DFT results

At the rev-vdW-DF2//r²SCAN+rVV10 level, triisobutylaluminium adsorbed on a full inhibitor layer of aniline (bound by aniline → C6H6N* + ½ H2; 2.7 per nm²) on bare W(110) (1.48 nm² cell) (remark: not checked against measurements) shows an energy of molecular adsorption, with negative values meaning bound of -1.18 eV.

According to transition-state theory on optB88-vdW//r²SCAN+rVV10, the reaction Ru(tmm)(CO)3 → Ru(tmm)(CO)2* + CO (Ru(tmm)(CO)3 = tricarbonyl(trimethylenemethane)ruthenium) at a full inhibitor layer of aniline (bound by aniline + OH* → C6H6N* + H2O; 2.7 per nm²), less one molecule per cell, on amorphous MoO3 with 4.1 OH/nm² (model of the native oxide on Mo) (cell footprint 1.46 nm², gas pressure set to 10 Pa) (remark: not checked against measurements; a structure isn't fully relaxed; one patch of a glass that a learned potential made; with estimated vibrations) has an activation energy from the local Arrhenius slope for gaseous product desorption at 250 °C of 0.22 eV and a lg(k_des/s⁻¹) for gaseous product desorption, T = 250 °C of 12.1.

According to r²SCAN+rVV10, bis(ethylcyclopentadienyl)ruthenium adsorbed on a full inhibitor layer of isopropanol (bound by iPrOH → C3H7O* + ½ H2; 3.4 per nm²), less one molecule per cell, on clean Cu(111) (lateral cell area: 1.48 nm²) (remark: not checked against measurements) has an energy of molecular adsorption, with negative values meaning bound of -1.04 eV.

According to transition-state theory on ωB97M-V//r²SCAN+rVV10, the reaction C6H6N* + H2 → aniline + H* at a full inhibitor layer of aniline (bound by aniline → C6H6N* + H*; 1.4 per nm²) on dehydrated surface of amorphous SiO2 bearing strained, exposed Si centers and 1.4 free OH groups per square nanometer (cell footprint 1.45 nm², gas pressure set to 10 Pa) (remark: r2SCAN+rVV10 missed its lab check on layers' densities and losses; a higher saddle may lie on the way; a lower path may exist; one patch of a glass that a learned potential made; the slab has a lower form) has a log10 of the net rate per site in s⁻¹ at 150 °C, for this reaction in the absence of competing ones of -26.1, a log10 of the net rate per site in s⁻¹ at 250 °C, for this reaction in the absence of competing ones of -20.6, a log10 of the net rate per site in s⁻¹ at 350 °C, for this reaction in the absence of competing ones of -16.8 and a log10 of the net rate per site in s⁻¹ at 450 °C, for this reaction in the absence of competing ones of -14.1.

At the r²SCAN+rVV10 level, the reaction MoO2Cl2 → MoO2Cl* + Cl* at a full inhibitor layer of 1,3-diisopropylimidazol-2-ylidene (bound by IiPr → C9H15N2* + ½ H2; 1.7 per nm²) on bare TiN(100) (1.78 nm² cell) (remark: not checked against measurements; its electronic state is in doubt) shows a ΔEr for forming the adsorbed products from the non-interacting reactants of -3.70 eV.

At the HSE06-D3(BJ)//r²SCAN+rVV10 level, the reaction Ru(dmbd)(CO)2* + H2 → Ru(dmbd)(CO)2(H2) (which leaves the surface) on amorphous HfO2 with 6.7 OH per nm², carrying the product of Ru(dmbd)(CO)3 → Ru(dmbd)(CO)2* + CO (1.19 nm² cell) (remark: not checked against measurements; one patch of a glass that a learned potential made; the precursor's own reaction is doubtful) shows an activation energy Ea referenced to the adsorbed state of 0.68 eV, an apparent barrier (transition state vs. separated reactants) of 0.55 eV, a ΔEr for forming the adsorbed products from the non-interacting reactants of -0.05 eV and a by-product desorption energy of 0.97 eV.

According to optB88-vdW//r²SCAN+rVV10, bis(hexafluoroacetylacetonato)copper adsorbed on a full inhibitor layer of aniline (bound by aniline → C6H6N* + ½ H2; 1.9 per nm²) on bare Ru(0001) (1.57 nm² cell) (remark: not checked against measurements) has an energy of molecular adsorption, with negative values meaning bound of -2.42 eV.

At the transition-state theory on r²SCAN+rVV10 level, the reaction MoF6 → MoF5* + F* (opening one of the surface's Si-N bonds) on β-Si3N4(0001) surface terminated with 6.0 Si-H and 6.0 NH groups per nm² (cell footprint 1.50 nm², gas pressure set to 10 Pa) (remark: this method missed its lab check on sticking probabilities; includes a rearrangement of the surface; the adsorbed molecule has a nearly broken bond; the path was followed in a higher electronic state; the product can fall back, so it assumes a further step that takes 1 s; with estimated vibrations) shows a log10 of the net rate per site in s⁻¹ at 150 °C, for this reaction in the absence of competing ones of -27.0, a log10 of the net rate per site in s⁻¹ at 250 °C, for this reaction in the absence of competing ones of -20.4, a log10 of the net rate per site in s⁻¹ at 350 °C, for this reaction in the absence of competing ones of -17.4 and a log10 of the net rate per site in s⁻¹ at 450 °C, for this reaction in the absence of competing ones of -15.3.